With PBEsol+DMFT at 600 K with a fixed double counting, we obtain for Hf2TiN in Immm a share of the density of states projected onto magnetic ions at the poorer gap edge in dynamical mean-field theory (0 if there is no gap or a wide band sets it) of 0.00 %.

Calculations on Hf2N2S in P-3m1 with r2SCANh yield a calculated band gap of 1.8 eV.